At the GGA-PBEsol level, ordered Al0.5Ga0.5N (P3m1, #156) (ε = +2.4% along [0001], all other strain components zero) shows a static dielectric constant of 9.7. According to GGA-PBEsol, 21H-SiC (P3m1) (+3% biaxial strain in the (0001) plane) has a static dielectric constant of 10.9. Experiment gives unstrained SiC (phase not stated) a static permittivity of 9.7 (298 K). According to r²SCAN, Bi2UO6 (P-3m1, #164) ((0001) biaxial strain, ε∥ = +1.5%, ε⊥ = 0) has a static dielectric constant of 58.9. At the GGA-PBEsol level, rhombohedral CdUO4 ((0001) biaxial strain, ε∥ = +4.5%, ε⊥ = 0) shows a static dielectric constant of 36.6. At the GGA-PBEsol level, HgCaKSb (P-43m, #215) (remark: doubtful) shows a static dielectric constant of 34.8. According to GGA-PBEsol, CaGa2Se2Te2 (Cccm) (remark: doubtful) has a static dielectric constant of 15.5. At the r²SCAN level, UK2O4 (I4/mmm, #139) ((100) biaxial strain, ε∥ = +3%, ε⊥ = 0) shows a static dielectric constant of 14.2. According to GGA-PBEsol, Zn2SiTe4 (I-42m) has a static dielectric constant of 12.0. At the GGA-PBEsol level, ordered Hf0.5Ti0.5O2 (P-421m, #113) (-0.5% (001) biaxial strain) shows a static dielectric constant of 107.6. As measured, unstrained Hf0.5Ti0.5O2 (phase not stated) has a static permittivity of 34.6 (ceramic, furnace-cooled (low) form). At the GGA-PBEsol level, wurtzite GeC (P63mc, #186) (-2.25% (0001) biaxial strain) shows a static dielectric constant of 10.7. According to GGA-PBEsol, WIn2O6 (I-42m, #121) has a static dielectric constant of 11.7. According to r²SCAN, rutile MgF2 (P42/mnm) (+1% biaxial strain in the (110) plane) has a static dielectric constant of 5.2. As measured, unstrained MgF2 (P42/mnm) has a static permittivity of 5.5. According to GGA-PBEsol, Li2TiF6 (P42/mnm) (at 3 GPa) has a static dielectric constant of 7.9. At the GGA-PBEsol level, Cd3Be2S5 (Imm2) shows a static dielectric constant of 9.4. At the GGA-PBEsol level, KAcFeH6 (P3m1) (remark: doubtful) shows a static dielectric constant of 15.3. At the GGA-PBEsol level, Cd2BeSSe2 (Imm2, #44) (remark: doubtful) shows a static dielectric constant of 10.6. According to GGA-PBEsol, CaKPO4 (P21/c, #14) has a static dielectric constant of 7.1. According to GGA-PBEsol, ordered NaIn0.5Al0.5Te2 (I-4, #82) has a static dielectric constant of 9.3. According to GGA-PBEsol, TlLaSe2 (R-3m, #166) has a static dielectric constant of 21.2. At the GGA-PBEsol level, TiBaSe3 (P3m1, #156) (remark: doubtful) shows a static dielectric constant of 25.1. According to GGA-PBEsol, BaB2HfO6 (R-3) has a static dielectric constant of 13.6. At the GGA-PBEsol level, CsH (Pm-3m, #221) (+1% (111) biaxial strain) shows a static dielectric constant of 14.3. According to GGA-PBEsol, Ca3Al3Ge2NbO14 (P321, #150) has a static dielectric constant of 23.2. According to DFT-LDA, BaKP (F-43m, #216) (remark: doubtful) has a static dielectric constant of 10.4.